Simulation summary

At the r2SCAN+rVV10 level, a free-standing (101) film of 5 cation layers cut from anatase (I41/amd) TiO2 (bare) (remark: not checked against measurements) shows an in-plane surface stress τ in the direction of the 3.77 Å cell vector (positive in tension) of 2.29 N/m, a τ_⊥ (surface stress normal to the 3.77 Å cell edge, tension positive) of 0.44 N/m and an unsigned shear surface stress along the cell's 3.77 Å side of 0.00 N/m.